First-principles data

(001)-oriented lead titanate surface in Cmcm, No. 63 / DFT (r2SCAN) / γ_surf: 0.77 J/m2
(20-21)-oriented titanium dioxide surface in P-31m, No. 162 / DFT (r2SCAN) / γ_surf: 0.89 J/m2; vs experiment: TiO2 (rutile, P42/mnm): mean surface energy 2.2 J/m² (calorimetry)
NiPtP4 in P21/c, (10-1) surface, no spin / DFT (r2SCAN) / γ_surf: 1.53 J/m2
(100)-oriented Ga2Si2O7 surface in P21/c, No. 14 / DFT (r2SCAN) / γ_surf: 0.76 J/m2
(0001)-oriented Sc7B8O3 surface in P-3m1, No. 164 / DFT (r2SCAN) / γ_surf: 2.05 J/m2
BaPd2Sb2 in P4/nmm, (104) surface / DFT (r2SCAN) / γ_surf: 0.72 J/m2
(110)-oriented α-krypton difluoride surface in I4/mmm, No. 139 / r2SCAN+rVV10 / γ_surf: 0.14 J/m2
(0001)-oriented Ni3GaTe2 surface in P63/mmc, No. 194, no spin / DFT (r2SCAN) / γ_surf: 0.07 J/m2